DFT results

* methylated amorphous SiO₂ with 2.8 Si-CH₃/nm² and 1.4 OH/nm² (model of SiOCH), reaction [C4H12NSi]* + Ru(tmm)(CO)3 → [C4H12NSi]Ru(tmm)(CO)2* + CO (Ru(tmm)(CO)3 = tricarbonyl(trimethylenemethane)ruthenium) at a full inhibitor layer of bis(dimethylamino)dimethylsilane (bound by SiMe2(NMe2)2 + H* → SiC4H12N* + C2H7N; 0.7 per nm²), cell footprint 1.45 nm², gas pressure set to 10 Pa: transition-state theory on rev-vdW-DF2//r2SCAN+rVV10 (remark: not checked against measurements; an unconfirmed saddle; one patch of a glass that a learned potential made; the slab may have a lower form; with estimated vibrations) log10 of the net rate per site in s⁻¹ at 150 °C, ignoring competing reactions -18.3, log10 of the net rate per site in s⁻¹ at 250 °C, ignoring competing reactions -14.9, log10 of the net rate per site in s⁻¹ at 350 °C, ignoring competing reactions -12.6
* a-InGaZnO₄ obtained at a quenching rate of 3 K ps⁻¹, Zn atom (neighbours O at 1.89, 1.93, 2.09 and 2.23 Å; nearest metal Zn at 2.91 Å; 2.14 Å from the defect) at an O vacancy (charge +2; the missing O was bonded to 1 In, 1 Ga and 2 Zn; nearest metals Zn at 2.1 Å, Zn at 2.2 Å, Ga at 2.2 Å, In at 2.3 Å and Ga at 2.9 Å): r2SCAN ΔSCF (remark: not checked against measurements; a learned potential made the glass; without the cell's charged background, about 0.2 eV higher per unit of positive charge) Zn 2p core-level binding energy shift relative to the Zn average in the defect-free film 0.45 eV